Formula & Space group & Case & Theory & Remark & Result \\
\hline
the reaction cyclo[CH2CH2CHCHCH]* → CpH* + H* on Al-terminated NiAl(100) & - & - & rev-vdW-DF2 & not checked against measurements & reaction energy (each species adsorbed separately) -0.40 eV \\
(100) crystal face of the δ form of ZnCl2 & - & ligand transfer Cl* + Hacac → acac* + HCl, which hands acac to a top Zn atom (originally bonded to 4 Cl), lateral cell area of 1.82 nm² & r2SCAN+rVV10 & the product has a lower form & length of the new O-Zn bond in the product 1.98 Å \\
reaction SiBrN(CH3)2* → N(CH3)2* + SiBr* on Mo/Si-terminated tetragonal MoSi2(110) & - & - & optB88-vdW//rev-vdW-DF2 & the same calculation in rev-vdW-DF2 missed its lab check & activation barrier from the adsorbed reactant 0.89 eV \\
a-InGaZnO (In:Ga:Zn = 2:1:2) & - & O atom (of those within 4 Å) whose 1s level changes most at an O vacancy holding one H (charge -1; with two electrons trapped on metals) & r2SCAN & such values missed their lab check; a learned potential made the glass; most sites may ionize in a larger cell; some sites aren't minima in HSE06; some sites include a lasting rearrangement of the glass; most sites are probably less stable than at charge +1 & size of the quadrupole coupling C_Q of ¹⁷O (mean over 25 sites) 3.49 MHz; size of the quadrupole coupling C_Q of ¹⁷O (lowest of 25 sites) 1.47 MHz; size of the quadrupole coupling C_Q of ¹⁷O (highest of 25 sites) 6.30 MHz; scatter (1σ) of the size of the quadrupole coupling C_Q of ¹⁷O (over 25 sites) 1.18 MHz; size of the quadrupole coupling C_Q of ¹⁷O (mean over the 3 sites where it's bonded to 3 In and 1 Zn) 2.07 MHz; size of the quadrupole coupling C_Q of ¹⁷O (mean over the 3 sites where it's bonded to 1 In, 1 Ga and 1 Zn) 4.49 MHz \\
RhSi & #62 & vacancy-mediated migration of Pd, at a Si lattice site with a paired Si vacancy, cell axes ordered b < a < c, rich limits bounded by the pure elements or by spontaneously forming vacancies, no competing compounds included & PBEsol on r2SCAN geometries & the same calculation in r2SCAN missed its lab check; diffusion in real samples may be far faster & activation energy of diffusion with equilibrium vacancies (Rh-rich) 1.79 eV; activation energy of diffusion with equilibrium vacancies (Si-rich) 3.56 eV \\
amorphous In-Ga oxide (In:Ga = 1:2) & - & Ga atom (bonded to 4 O; 3.64 Å from the defect) at an O vacancy with two H 3.5 and 4.1 Å away (charge 0; as two H on metals; the missing O was bonded to 1 In and 2 Ga; the metals nearest to the vacant site are Ga at 2.0 Å, In at 2.0 Å, Ga at 2.3 Å, In at 3.0 Å and In at 3.5 Å) & LAK on r2SCAN geometries & such values missed their lab check; a learned potential made the glass & quadrupole coupling C_Q of ⁷¹Ga -19.6 MHz \\
sapphire (Al2O3) & - & Ge–La defect pair (Ge_Al–La_Al), charge +2, spin 1/2, about C1 symmetry, nucleus: O with 4 Al at 1.88 to 2.24 Å and 1 O at 2.09 Å, with the most spin & PBEsol on HSE06 geometries & - & isotropic ¹⁷O hyperfine coupling a -33.0 MHz; axial ¹⁷O hyperfine coupling b (A∥ = a + 2b) -65.6 MHz; quadrupole coupling eQVzz/h of ¹⁷O -5.73 MHz; net spin on the atom (in its Voronoi cell) 0.407 electrons \\
amorphous MgSiO3 & - & reaction Mg-O + H2 → Mg-H + H-O of one molecule with one Mg-O bond, at one 2.03 Å bond picked as typical, with the attacked Mg bonded to 5 O, and the leaving O to 1 Si and 2 Mg at angles of 121° and 124° to the bond & r2SCAN+rVV10 & this method missed its lab check on reaction energies; a learned potential made the glass; other bonds change too; the search is unsure in glasses with a metal & free energy of reaction (each gas at 1 bar, 25 °C) 2.64 eV; free energy of reaction (each gas at 1 bar, 400 °C) 3.14 eV; free energy of reaction (each gas at 1 bar, 900 °C) 3.82 eV \\
reconstructed C54 TiSi2(001) slab with 3.8 N per nm² adsorbed & - & reaction 1/2 N2(g) → N(surface), lateral cell area of 1.57 nm² & r2SCAN+rVV10 & not checked against measurements; a rebuilt layer, which a real surface needn't reach & mean reaction energy (from zero up to this coverage) -1.72 eV; mean reaction energy (from 0.6 per nm² up to this coverage) -1.71 eV \\
GaSb (F-43m) with Si replacing 1.56% of the Ga atoms (2.7×10²⁰ cm⁻³) & - & periodic dopant array, charge state q = 0, cell fixed to the undoped r2SCAN+rVV10 lattice, no SOC & r2SCAN & not checked against measurements & shift of the valence band edge on doping (aligned at the host's cores) -0.026 eV; spectral weight kept by the valence band edge 99 %; share of the valence band edge on Si 0.1 %; shift of the conduction band edge on doping (aligned at the host's cores) -0.091 eV; spectral weight kept by the conduction band edge 77 %; share of the conduction band edge on Si 4.1 % \\
Nb(CH3)3Cl2 adsorbed on Si-terminated NbSi2(10-12) precovered with 3.3 N(CH3)2 per nm² & - & 1.53 nm² cell & r2SCAN+rVV10//rev-vdW-DF2 & the search may have missed a lower arrangement of the layer; a rough estimate, and no saddle; the path's top lies elsewhere & energy to press the molecule through the layer, relative to the gas 0.85 eV \\
non-crystalline Ga-Zn oxide of metal composition Ga:Zn = 1:1 & - & O atom (bonded to 2 Ga and 1 Zn at 1.85 to 1.92 Å), quenched sample no. 4, free of defects & LAK on r2SCAN geometries & such values missed their lab check; a learned potential made the glass & quadrupole coupling C_Q of ¹⁷O 5.55 MHz \\
Pt & #225 & single B-step kink (close-packed step, triangular microfacet) on (111), derived from the unreconstructed high-index (13 15 7) face with one kink every 9.7 Å and 8.0 Å wide terraces & LDA on rescaled PBEsol geometries & the same calculation in r2SCAN+rVV10 missed its lab check; not converged with the slab's thickness or the k-mesh & kink formation energy 320 meV; mean distance between thermal kinks (estimated at 25 °C for independent kinks) 35000 nm; mean distance between thermal kinks (estimated at 200 °C for independent kinks) 350 nm; mean distance between thermal kinks (estimated at 400 °C for independent kinks) 35 nm \\
gaseous GeFI & - & name: fluoroiodogermylene & G0W0@ωB97X-D3(BJ)//ωB97X-D3(BJ) & - & binding energy of occupied level 1 (counted from the highest, with levels of like energy grouped) 9.9 eV; binding energy of occupied level 2 (counted from the highest, with levels of like energy grouped) 10.2 eV; binding energy of occupied level 3 (counted from the highest, with levels of like energy grouped) 10.2 eV; binding energy of occupied level 4 (counted from the highest, with levels of like energy grouped) 13.9 eV; binding energy of occupied level 5 (counted from the highest, with levels of like energy grouped) 14.9 eV; binding energy of occupied level 6 (counted from the highest, with levels of like energy grouped) 17.8 eV \\
In0.5Ga0.5As(110) + 1.4 Cl/nm² (adsorbed on the bare surface) & - & lateral cell area of 1.46 nm² & r2SCAN+rVV10 & a rebuilt layer, which a real surface needn't reach; the alloy is an ordered stand-in & mean Bader charge before the modification (surface In bonded to 1 Cl of the added atoms) 0.74 e; mean Bader charge after the modification (surface In bonded to 1 Cl of the added atoms) 0.84 e; mean length of the intact back bonds to As before the modification (surface In bonded to 1 Cl of the added atoms) 2.599 Å; mean length of the intact back bonds to As after the modification (surface In bonded to 1 Cl of the added atoms) 2.704 Å \\
an extra B atom in amorphous WSi2 & - & in one cell, at the highest saddle of the easiest endless path, with nearby atoms Si 2.07, Si 2.10, Si 2.11, Si 2.16, W 2.18 Å away & r2SCAN & a learned potential made the glass & imaginary vibrational frequency of B in the fixed host (lowest of three modes) 102 cm⁻¹; vibrational frequency of B in the fixed host (middle of three modes) 419 cm⁻¹; vibrational frequency of B in the fixed host (highest of three modes) 653 cm⁻¹ \\
a-InGaZnO (In:Ga:Zn = 2:1:3) & - & Zn atom (neighbours O at 1.94, 1.96, 2.01 and 2.10 Å; nearest metal Zn at 2.90 Å; 2.44 Å from the defect) at interstitial H (charge +1; as a hydroxyl; nearest metals Zn at 2.4 Å, Zn at 2.4 Å, In at 2.5 Å, In at 2.6 Å and In at 2.7 Å) & HSE06 ΔSCF on r2SCAN geometries & not checked against measurements; a learned potential made the glass; without the cell's charged background, about 0.2 eV higher per unit of positive charge & core-level Zn 2p binding-energy shift (relative to its element's mean in the defect-free film) 0.34 eV \\
amorphous In-Ga-Zn oxide (In:Ga:Zn = 2:1:1) & - & Ga atom (bonded to 4 O at 1.81 to 1.93 Å), defect-free, quenched sample 8 & r2SCAN with semicore states & such values missed their lab check; a learned potential made the glass & quadrupole coupling C_Q of ⁷¹Ga 19.4 MHz \\
T-phase (P4mm) PbTiO3 (001) layer between two grounded Rh (001) contacts & - & thickness 16 cation planes, TiO2 at the lower interface and PbO at the upper, fcc Rh at the film's in-plane lattice constant, abrupt interfaces, one domain, P↑ pointing at the top interface & r2SCAN+rVV10 & not checked against measurements & out-of-plane zero-field polarization of the structure in the film's middle 91.5 μC/cm²; electric displacement field in the film's middle 91.5 μC/cm²; out-of-plane strain in the film's middle (relative to the bulk at the same in-plane lattice) 0.0 %; mean out-of-plane polar cation-anion offset in the bulk 0.41 Å \\
Al8SbAs7 & #216 & Pd replacing Al, ordered-alloy host, Wyckoff position 16e, coordinated by 3 As and 1 Sb (mean bond length 2.49 Å), growth limit most favourable to the defect, Δμ(Pd) = -1.31 eV, Δμ(Al) = -0.54 eV vs. the elemental phases & r2SCAN with HSE06 band edges & the defect may not keep this charge in a larger cell; not checked against measurements & formation energy with Fermi level at valence band top (charge +2) 3.09 eV \\
a single Nb adatom on monolayer WS2 & - & - & HSE06//r2SCAN+rVV10 & the same calculation in r2SCAN+rVV10 missed its lab check on barriers; the adatom is metastable, as it's lower once it enters or rearranges the surface & hopping diffusion barrier in the easiest direction 0.601 eV \\
non-crystalline In-Ga oxide of metal composition In:Ga = 1:1 & - & Ga atom (bonded to 6 O; 2.93 Å from the defect) at interstitial H (charge -1; as H on metal; nearest metals Ga at 1.7 Å, In at 1.9 Å, Ga at 2.9 Å, Ga at 3.0 Å and In at 3.5 Å) & r2SCAN & such values missed their lab check; a learned potential made the glass; usually not the lowest form at this charge & quadrupole coupling C_Q of ⁷¹Ga 14.9 MHz; field-gradient asymmetry η 0.41 \\
non-crystalline Ga-Zn oxide of metal composition Ga:Zn = 2:1 & - & Ga atom (bonded to 4 O at 1.81 to 1.86 Å) (the lower in coupling of 2 such), quenched sample no. 5, free of defects & r2SCAN with semicore states & such values missed their lab check; a learned potential made the glass & quadrupole coupling C_Q of ⁷¹Ga -18.0 MHz \\
free-standing wurtzite (P6_3mc) AlN(0001) slab with 7 cation layers & - & 2×2 cell of 33 Å², terminated by 3 OH⁻ (positive face) and 3 H⁺ (negative face), with 1 Al replaced by In in the middle layers & one-shot HSE06 on r2SCAN+rVV10 orbitals and geometries & not checked against measurements; sensitive to the arrangement of H; the k-mesh can miss a band edge & ionisation energy (polarization's positive face) 6.02 eV; ionisation energy (polarization's negative face) 4.38 eV; electron affinity (polarization's positive face) 2.46 eV; electron affinity (polarization's negative face) 0.82 eV; computed band gap (counting any surface states) 3.56 eV \\
single Cu adatom on W-substituted Al(111) (W in 1/4 of the top layer) & - & - & transition-state theory on r2SCAN+rVV10 & not checked against measurements; the adatom is metastable, as it's lower once it enters or rearranges the surface; the added element's arrangement is assumed; the prefactor is assumed, and may be tenfold off & rate per path of exchange with a surface atom (25 °C) 1.2e+08 s⁻¹; rate per path of exchange with a surface atom (100 °C) 8.5e+08 s⁻¹; rate per path of exchange with a surface atom (250 °C) 7.8e+09 s⁻¹; rate per path of exchange with a surface atom (400 °C) 2.6e+10 s⁻¹ \\
non-crystalline In-Ga oxide of metal composition In:Ga = 2:1 & - & Ga atom (neighbours O at 1.95, 1.98, 1.99, 1.99 and 2.01 Å; H at 1.75 Å; nearest metal In at 2.97 Å; 1.75 Å from the defect) at an O vacancy holding one H (charge -1; as H on metal; the missing O was bonded to 2 In and 1 Ga; nearest metals Ga at 1.5 Å, In at 2.0 Å, In at 2.6 Å, In at 3.2 Å and Ga at 3.2 Å) & HSE06 ΔSCF on r2SCAN geometries & not checked against measurements; a learned potential made the glass; it may ionize in a larger cell; metals trap two of the electrons, and in HSE06 such forms are almost never as stable as charge +1; without the cell's charged background, about 0.2 eV higher per unit of positive charge & core-level Ga 2p binding-energy shift (relative to its element's mean in the defect-free film) -0.49 eV \\
pristine Ti(0001) & - & ordered monolayer of the carboxylic acid C11H5F17O2 (R-COOH → RCOO* + ½ H2, R = 1H,1H,2H,2H-perfluorodecyl), surface density 3.37 molecules per nm², 1 in each cell & r2SCAN+rVV10 on rev-vdW-DF2 geometries & not checked against measurements; r2SCAN+rVV10's magnetism here may be an artefact; a carboxylate has bent over, and binds through its carbon too; without spin, though the layer may be magnetic & reaction energy per molecule (from the uncoated surface and the gas, negative if favourable) -6.29 eV \\
bare (-111) surface of monoclinic HfO2 & - & reaction AlMe2Cl → AlMeCl* + Me* (dissociative adsorption), periodic cell with a 1.31 nm² cross section & rev-vdW-DF2//r2SCAN+rVV10 & not checked against measurements; other bonds change too & reaction energy (from the separated reactants to the product) -1.98 eV \\
formation of 2 SiH3* from Si2H6* on Ru(0001) with acac preadsorbed at an areal density of 2.5 nm⁻² & - & 1.59 nm² cell, acac: acetylacetonate & r2SCAN+rVV10//rev-vdW-DF2 & not checked against measurements; an adsorbate has partly split; an adsorbed state may be short-lived; it may split as it lands & reaction energy (each species adsorbed separately) 0.02 eV \\
bare W(110) & - & band of the C-C stretch of CH3 bonded to C (mixed with the rock of CH3 bonded to C; skeletal bend at S bonded to C and three W; one mode per cell) at the reacting site after the step EtSH → SEt* + H* (EtSH dissociates at a bond to H), 1.1 nm² cell & r2SCAN+rVV10 & not checked against measurements; the product may have lower forms & infrared intensity (per cell, field normal to the surface) 1.4 km/mol \\
adsorbate-free GaN(10-10) & - & neutral As atom on N's site, 1.32 nm² slab cell & r2SCAN+rVV10 & - & Bader charge of the As atom (in the top atomic layer) -0.72 e; Bader charge of the As atom (in the second atomic layer) -0.86 e; Bader charge of the As atom (in the third atomic layer) -1.04 e; Bader charge of the As atom (in the fourth atomic layer) -1.00 e; Bader charge of the As atom (in the sixth atomic layer) -1.02 e \\
a-InGaZnO (In:Ga:Zn = 2:3:1) & - & hydroxyl's O at interstitial H (charge +1) & LAK with a full core hole on r2SCAN geometries & such values missed their lab check; a learned potential made the glass; some sites aren't minima in HSE06; some sites include a lasting rearrangement of the glass & shift of the onset of the O K-edge absorption (relative to the same atom without the defect, mean over the 4 sites where it's bonded to 2 Ga) 1.67 eV; shift of the onset of the O K-edge absorption (relative to the same atom without the defect, mean over the 3 sites where it's bonded to 2 In and 1 Zn) 2.10 eV; shift of the onset of the O K-edge absorption (relative to the same atom without the defect, mean over the 6 sites where it's bonded to 3 In) 2.32 eV; shift of the onset of the O K-edge absorption (relative to the same atom without the defect, mean over the 9 sites where it's bonded to 1 In and 1 Ga) 2.02 eV; shift of the onset of the O K-edge absorption (relative to the same atom without the defect, mean over the 3 sites where it's bonded to 1 In and 2 Ga) 2.21 eV; shift of the onset of the O K-edge absorption (relative to the same atom without the defect, mean over the 4 sites where it's bonded to 1 In, 1 Ga and 1 Zn) 1.97 eV \\